Computed values

Y-123 (YBa2Cu3O7), +2% uniaxial strain along [100]; optB88-vdW (remark: doubtful); density of electronic states g(E) within roughly 0.4 eV on either side of the Fermi level 0.305 states/eV per atom
HfZrTi2Si2Ge2 (Pm); DFT-PBE; density of electronic states g(E) within roughly 0.4 eV on either side of the Fermi level 0.386 states/eV per atom
Hf8C5 (R-3m), +2% biaxial strain in the (0001) plane, other dimensions held; DFT (LDA); density of electronic states g(E) within roughly 0.4 eV on either side of the Fermi level 0.425 states/eV per atom
CoNi3Si4 (Pmc21), +2.4% biaxial strain in the (001) plane; DFT-PBEsol; density of electronic states g(E) within roughly 0.4 eV on either side of the Fermi level 0.308 states/eV per atom; E(ε) − E(0) 10.10 meV atom⁻¹; direction-averaged in-plane stress σip (positive for tension) 5.716 GPa
HfSi5C4Ge2 (Pmm2), -0.8% biaxial strain in the (100) plane; DFT-PBE; density of electronic states g(E) within roughly 0.4 eV on either side of the Fermi level 0.181 states/eV per atom; E(ε) − E(0) 1.795 meV atom⁻¹; direction-averaged in-plane stress σip (positive for tension) -2.336 GPa
Pd5NiTe6 (P-3m1); DFT (r2SCAN); density of electronic states g(E) within roughly 0.4 eV on either side of the Fermi level 0.551 states/eV per atom
ZrAlMo4N6 (P-3m1); r2SCAN+rVV10; density of electronic states g(E) within roughly 0.4 eV on either side of the Fermi level 0.345 states/eV per atom
ZnCuRh4O8 (F-43m); DFT-PBE (remark: doubtful); density of electronic states g(E) within roughly 0.4 eV on either side of the Fermi level 0.392 states/eV per atom
Ge9Sn2Si (Cm); PBE+D3(BJ); density of electronic states g(E) within roughly 0.4 eV on either side of the Fermi level 0.046 states/eV per atom
WMoTe4 (P21/m), -1.6% biaxial strain in the (001) plane; DFT (r2SCAN); density of electronic states g(E) within roughly 0.4 eV on either side of the Fermi level 0.266 states/eV per atom
β-Sn (I41/amd); r2SCAN+SOC; density of electronic states g(E) within roughly 0.4 eV on either side of the Fermi level 0.462 states/eV per atom
Ru2PtAg (P3m1), -3% biaxial strain in the (0001) plane; DFT-PBE; density of electronic states g(E) within roughly 0.4 eV on either side of the Fermi level 0.675 states/eV per atom
RuNb3O8 (Immm); SCAN; density of electronic states g(E) within roughly 0.4 eV on either side of the Fermi level 0.224 states/eV per atom
GaSbBN3 (P3m1); DFT-PBE (remark: doubtful); density of electronic states g(E) within roughly 0.4 eV on either side of the Fermi level 0.288 states/eV per atom
YFeNi4Se8 (F-43m); DFT-PBEsol; density of electronic states g(E) within roughly 0.4 eV on either side of the Fermi level 0.696 states/eV per atom; largest atomic spin magnetic moment 2.881 μB; spin polarization ratio near the Fermi energy 26.45 %
Hf3TaTi2N6 (C2/m), -4.5% biaxial strain in the (001) plane; DFT (r2SCAN); density of electronic states g(E) within roughly 0.4 eV on either side of the Fermi level 0.356 states/eV per atom; direction-averaged in-plane stress σip (positive for tension) -31.02 GPa
NbTiSi4 (C2/m); DFT (r2SCAN); density of electronic states g(E) within roughly 0.4 eV on either side of the Fermi level 0.371 states/eV per atom
Y3Al2 (P42/mnm), +2.4% uniaxial strain along [001], other dimensions held; DFT-PBE; density of electronic states g(E) within roughly 0.4 eV on either side of the Fermi level 1.196 states/eV per atom; E(ε) − E(0) 3.768 meV atom⁻¹; σ_uniaxial (tensile > 0) 1.926 GPa
TaNbTiVO8 (Cm); DFT (r2SCAN); density of electronic states g(E) within roughly 0.4 eV on either side of the Fermi level 0.284 states/eV per atom; spin polarization ratio near the Fermi energy 58.12 %; largest atomic spin magnetic moment 1.464 μB
Cr5FeSe3Te3 (P3m1), -1.5% biaxial strain in the (0001) plane, other dimensions held; DFT-PBE; density of electronic states g(E) within roughly 0.4 eV on either side of the Fermi level 0.698 states/eV per atom; spin polarization ratio near the Fermi energy 19.49 %; largest atomic spin magnetic moment 3.482 μB
InSb4AlN6 (P3m1); DFT-PBE; density of electronic states g(E) within roughly 0.4 eV on either side of the Fermi level 0.335 states/eV per atom
Ta2CrC2 (R-3m), no spin; DFT-PBE; density of electronic states g(E) within roughly 0.4 eV on either side of the Fermi level 0.850 states/eV per atom
Mo3Si5C8 (P3m1), +1% biaxial strain in the (10-10) plane; optB86b-vdW; density of electronic states g(E) within roughly 0.4 eV on either side of the Fermi level 0.404 states/eV per atom
ζ-FeZn13, +1.6% biaxial strain in the (001) plane; DFT-PBEsol; density of electronic states g(E) within roughly 0.4 eV on either side of the Fermi level 0.282 states/eV per atom; direction-averaged in-plane stress σip (positive for tension) 2.831 GPa